Pb2CdI6 (P-31m), (0001) plane strained biaxially by -2.25%; DFT-LDA (remark: without LO-TO splitting); highest Γ-point phonon frequency: 134 cm⁻¹
GaAl2P3 (I-4m2), +2.4% uniaxial strain along [001], other dimensions held; SOGGA; ΔE vs. the undeformed cell: 4.526 meV per atom; stress along the uniaxial loading direction (positive for tension): 3.068 GPa
CaSWO6 (P3); SevenNet-0 (machine-learned potential) (remark: without LO-TO splitting); highest Γ-point phonon frequency: 929 cm⁻¹
ZnNi2In (P4/mmm); HSE06 hybrid DFT; V/N: 13.6 Å³ per atom
WMo2S2Se4 (Cm); TASK; harmonic average of the effective mass of holes over crystal directions: 0.798 m0
Mg2ZnO3 (C2/m); BEEF-vdW; V/N: 9.9 Å³ per atom
TiVN (P4/nmm); vdW-DF3-opt2; DOS near EF (about ±0.2 eV): 0.472 states/eV per atom
H5NBr2 (Imm2); DD-PBE0; calculated Eg^dir: 7.423 eV
Sc2Zn (Cmcm); HSE06 hybrid DFT; lowest zone-centre optic mode frequency (negative when imaginary): 54.01 cm⁻¹
Mg3ZnS3Te (R3m); PBEsol+U; V/N: 23.8 Å³ per atom
SiC (P3m1), -1.5% biaxial strain in the (11-20) plane; HSE06 hybrid DFT; calculated bandgap: 2.46 eV [experiment: unstrained SiC (phase not stated): band gap 2.86 eV (single crystal, 300 K, optical absorption)]
double perovskite Cs2NaScBr6; TM; V/N: 33.0 Å³ per atom